1. cubic Sc₂O₃ (space group Ia-3, #206), vanadium-on-Sc substitution, on the 24d site with 6 O neighbours at a mean 2.12 Å: DD-RSH-CAM (remark: this charge state isn't settled) shortest V–O separation, defect charge +2 1.82 angstrom, magnitude of the V displacement from its lattice site for defect charge +2 0.02 angstrom, shortest V–O separation, defect charge +1 1.88 angstrom, magnitude of the V displacement from its lattice site for defect charge +1 0.01 angstrom, shortest V–O separation, defect charge 0 2.02 angstrom, magnitude of the V displacement from its lattice site for defect charge 0 0.01 angstrom